DFT results

Calculations on Ag2CuPS4 [Ama2] with r²SCAN yield a calculated bandgap energy of 1.4 eV.